First-principles data

Q: What does DFT-PBE give for HfO₈Ti₂W (space group P-4m2) (biaxially strained by +3% in the (110) plane)?
A: The largest on-site spin moment is 0.518 Bohr magnetons, the E_strain is 9.365 meV/atom and the average in-plane stress (σ_xx + σ_yy)/2 (tensile > 0) is 4.315 GPa.